Calculated properties

| crystal | case | functional | remark | result |
|---|---|---|---|---|
| Mg_Hf in the TiN(001)/m-HfO2(010)/TiN(001) stack with 7.5 excess O per nm² | distance to the outermost electrode plane 3.1 Å, interface 1, in HfO2 (monoclinic), coordination 7 O, sheet density 9.4×10¹³ cm⁻² | LAK | one site in one model; includes a wider rearrangement of the stack; not checked against measurements | formation energy at the electrode's Fermi level (against hcp Mg and hcp Hf) 2.94 eV |
| interstitial H in a stack of amorphous HfO2 and amorphous SiO2 between TiN(001) electrodes with 1.7 more O per nm² | 8.5 Å from the electrode's outer plane at interface 1 (with the amorphous HfO2) and 3.7 Å from the boundary between the oxides, in the amorphous HfO2, 8.6×10¹³ per cm² | r²SCAN | one site in one model; includes a wider rearrangement of the stack; a lone defect's would differ; only one void was searched; not checked against measurements | formation energy at the electrode's Fermi level (against H2 molecules) -0.23 eV |